Q: What does DD-PBE0 on HSE06 geometries give for the (Nb_Zr + Ge_Zr) complex in monoclinic O2Zr in P21/c (charge -2, spin 1/2, about C1 symmetry, nucleus: O with 1 Nb at 2.02 Å and 2 Zr at 2.11 to 2.16 Å, 2.02 Å from the atom with the most spin)?
A: The isotropic hyperfine parameter a for ¹⁷O is 3.30 MHz, the ¹⁷O dipolar hyperfine coupling T (A∥ = a_iso + 2T) is -3.92 MHz and the local spin population from Voronoi analysis is 0.032 electrons.

Q: What does HSE06 give for Sc_Sn in rutile O2Sn in P42/mnm (charge +1, spin 1, about C2v symmetry, nucleus: O with 2 Sn at 2.06 Å and 1 Sc at 2.08 Å, 2.9 Å from the atom with the most spin, mean of 2 alike)?
A: The isotropic hyperfine parameter a for ¹⁷O is -3.94 MHz, the ¹⁷O dipolar hyperfine coupling T (A∥ = a_iso + 2T) is -2.75 MHz, the CQ(¹⁷O) is 4.90 MHz, the asymmetry of the EFG tensor is 0.60, the local spin population from Voronoi analysis is 0.043 electrons and the l = 0 projected spin population in the atom's PAW sphere is 0.001 electrons.

Task: estimate the r2SCAN on HSE06 geometries result for the (Zr_Hf + In_Hf) complex in monoclinic HfO2 (charge 0, spin 1/2, about C1 symmetry, nucleus: O with 3 Hf at 2.09 to 2.15 Å and 1 O at 2.33 Å, 2.33 Å from the atom with the most spin) (remark: in a test radical the isotropic part was over 25% off the all-electron value).
Answer: isotropic hyperfine parameter a for ¹⁷O -58.1 MHz and ¹⁷O dipolar hyperfine coupling T (A∥ = a_iso + 2T) -49.6 MHz

Q: What does PBEsol on HSE06 geometries give for Ir_Zn in OZn (charge 0, spin 3/2, about C3v symmetry, nucleus: O with 4 Zn at 1.96 to 1.98 Å, 5.02 Å from the atom with the most spin, mean of 6 alike)?
A: The isotropic hyperfine parameter a for ¹⁷O is -2.47 MHz, the ¹⁷O dipolar hyperfine coupling T (A∥ = a_iso + 2T) is -0.22 MHz and the local spin population from Voronoi analysis is 0.005 electrons.